First-principles data

Task: estimate the rev-vdW-DF2 result for subsurface interstitial O under the stepped Ru(10-15) surface (the most weakly bound atom of an adsorbed layer of 4.9 O atoms/nm² (5 per cell), with the others left on the surface, most stable site up to 2.15 Å deep).
Answer: O height above the topmost atoms of the clean surface -0.71 Å, minimum O–Ru interatomic distance 1.98 Å, r(O···O) to the closest other O in the layer 2.67 Å and QTAIM charge of O -0.90 e

Q: What does rev-vdW-DF2 give for subsurface interstitial O under the Si/Ti-terminated TiSi(210) surface (axes b < c < a, 1.0 O atoms/nm², most stable site 2.15 to 4.3 Å deep)?
A: The O height above the topmost atoms of the clean surface is -4.05 Å, the minimum O–Ti interatomic distance is 1.97 Å, the minimum O–Si interatomic distance is 2.36 Å and the QTAIM charge of O is -1.30 e.

Task: estimate the rev-vdW-DF2 result for interstitial oxygen just below the rhodium (100) surface (1.7 O/nm², most stable site at depth ≤ 2.15 Å).
Answer: O height above the topmost atoms of the clean surface -0.41 Å, minimum O–Rh interatomic distance 1.96 Å and QTAIM charge of O -0.81 e